First-principles data

a free-standing (100) film of 6 cation layers cut from non-polar orthorhombic (Pbcn) Hf0.5Zr0.5O2 (indexed on a 4.9 × 5.7 × 5.2 Å cell, Hf and Zr in alternate planes, with 1 × (O replaced by NH) on each face per 30 Å² cell) was studied in HSE06 on r²SCAN+rVV10 geometries (remark: this method missed its lab check; it may have no barrier to the lower form; sensitive to the arrangement of H; only metastable; the k-mesh can miss a band edge), where its ionisation energy I from bulk Ev (mean of top and bottom faces) equals 7.55 eV. a 6-cation-layer (01-11) free-standing slab of La2O3 in the hexagonal P-3m1 phase (indexed on a 3.9 × 3.9 × 6.1 Å cell, 2×1 cell, with 3 × (O replaced by 2 F) on each face per 55 Å² cell) was studied in r²SCAN+rVV10 (remark: not checked against measurements; the k-mesh can miss a band edge), where its ionisation potential averaged over the two faces equals 6.55 eV, its electron affinity averaged over both surfaces equals 2.27 eV and its calculated band gap (counting any surface states) equals 4.28 eV. a free-standing HfO2 slab (parent phase: non-polar orthorhombic Pbcn, orientation: (111), cation layers: 5) (indexed on a 4.9 × 5.7 × 5.2 Å cell, at -3% biaxial strain, bare) was studied in r²SCAN+rVV10 (remark: not checked against measurements; it may have no barrier to the lower form; only metastable; the k-mesh can miss a band edge), where its ionization energy (IE) on the side with the higher vacuum energy equals 7.33 eV, its IP (surface with the lower vacuum level) equals 6.58 eV, its higher-vacuum-level-side electron affinity equals 3.17 eV, its depth of the conduction band minimum below the lower of the two surface vacuum levels equals 2.42 eV and its calculated band gap (counting any surface states) equals 4.16 eV. a free-standing (-111) slab of monoclinic (P21/c) HfO2 with 6 cation layers (with 2 H2O taken up on each face, doped with 1 Ti for Hf per 44 Å² cell, dopants in the outermost cation layer) was studied in r²SCAN+rVV10 (remark: not checked against measurements; sensitive to the arrangement of H; the k-mesh can miss a band edge), where its ionization energy of the surface near the dopants equals 6.65 eV, its far-side ionization potential (IP) equals 6.50 eV, its depth of the conduction band minimum below the vacuum level of the face near the dopants equals 3.22 eV, its electron affinity of the far surface equals 3.07 eV and its calculated band gap (counting any surface states) equals 3.43 eV.